compound & system & functional & result \\
\hline
gas-phase ligand-exchange reaction RuCl₄ + GeH₄ → RuHCl₃ + GeH₃Cl & - & ωB97X-D3(BJ) & Ge-H distance (reacting bond in the second reactant) 1.53 Å; Ge-H Mayer bond order (reacting bond in the second reactant) 0.96; Hirshfeld charge on the Ge in the second reactant 0.24 e \\
transition state in the aqueous cleavage of the Ge-H bond of GeH2(GeH3)-H (a cluster model of germanium) by HF2⁻ with NH4⁺ & 3 further explicit waters, etchant at 1 mol/L, its parts already together, direct path with no adduct; at this point: Ge-F forms, Ge-H breaks and H transfer & B3LYP-D4/C-PCM & Ge-H distance (bond to the leaving group) 1.820 Å; magnitude of the imaginary frequency 568 cm-1; Ge-F distance (forming bond) 2.042 Å; angle between the forming bond and the bond to the leaving group 177 degrees \\
intermediate of the gas-phase oxidative addition TaHCp2 + GeH4 → TaH2(GeH3)Cp2 & spin multiplicity 3, containing both old and new bonds & ωB97X-D3(BJ) & Ge-H distance (bond that the reaction breaks) 1.78 Å; Ge-H Mayer bond order (bond that the reaction breaks) 0.38; Ta-Ge distance (bond that the reaction forms) 2.71 Å; Ta-Ge Mayer bond order (bond that the reaction forms) 0.72; Ta-H distance (bond that the reaction forms) 1.83 Å; Ta-H Mayer bond order (bond that the reaction forms) 0.53 \\